{"formula": "C16H11N3O2", "sg": "P-1, no. 2", "xc": "r2SCAN+rVV10 shifted to the HSE06 gap", "static refractive index n(0)": 1.92, "high-frequency relative permittivity": 3.69, "refractive index n (λ = 589 nm)": 2.07, "long-wavelength Δn": 0.646, "Δn at 589 nm": 0.866, "absorption threshold for vertical transitions at α = 1 μm⁻¹ [eV]": 2.83}
{"formula": "Sm2SeCl4", "sg": "C2/c, no. 15", "xc": "r2SCAN+rVV10 shifted to the HSE06 gap", "static refractive index n(0)": 2.12, "high-frequency relative permittivity": 4.48, "refractive index n (λ = 589 nm)": 2.19, "long-wavelength Δn": 0.082, "Δn at 589 nm": 0.099, "V_d": 21}
{"formula": "Rb2PbCl4", "sg": "Pbam", "xc": "r2SCAN+rVV10 shifted to the HSE06 gap", "static refractive index n(0)": 1.75, "high-frequency relative permittivity": 3.05, "refractive index n (λ = 589 nm)": 1.79, "long-wavelength Δn": 0.032, "Δn at 589 nm": 0.037, "V_d": 28}
{"formula": "Bi2MgF12", "sg": "P-1, no. 2", "xc": "r2SCAN+rVV10 shifted to the HSE06 gap", "static refractive index n(0)": 1.60, "high-frequency relative permittivity": 2.55, "refractive index n (λ = 589 nm)": 1.62, "long-wavelength Δn": 0.027, "Δn at 589 nm": 0.029, "V_d": 33}
{"formula": "C11H9FN2O3", "sg": "P-1", "xc": "r2SCAN+rVV10 shifted to the HSE06 gap", "static refractive index n(0)": 1.74, "high-frequency relative permittivity": 3.04, "refractive index n (λ = 589 nm)": 1.79, "long-wavelength Δn": 0.421, "Δn at 589 nm": 0.476, "V_d": 23}
{"formula": "Fe2TcCl8", "sg": "C2/m, no. 12", "xc": "r2SCAN+U+rVV10 shifted to the HSE06 gap", "static refractive index n(0)": 2.11, "high-frequency relative permittivity": 4.44, "refractive index n (λ = 589 nm)": 2.01, "long-wavelength Δn": 0.291, "Δn at 589 nm": 0.821, "absorption threshold for vertical transitions at α = 1 μm⁻¹ [eV]": 1.69}
{"formula": "SmGdO2Se", "sg": "P3m1, no. 156", "xc": "r2SCAN shifted to the HSE06 gap", "static refractive index n(0)": 2.26, "high-frequency relative permittivity": 5.09, "refractive index n (λ = 589 nm)": 2.33, "long-wavelength Δn": 0.038, "Δn at 589 nm": 0.039, "V_d": 23}
{"formula": "Cd2Cr3O8", "sg": "P-1, no. 2", "xc": "r2SCAN+U shifted to the HSE06 gap", "static refractive index n(0)": 2.44, "high-frequency relative permittivity": 5.96, "refractive index n (λ = 589 nm)": 3.05, "long-wavelength Δn": 0.441, "Δn at 589 nm": 1.076, "absorption threshold for vertical transitions at α = 1 μm⁻¹ [eV]": 2.03}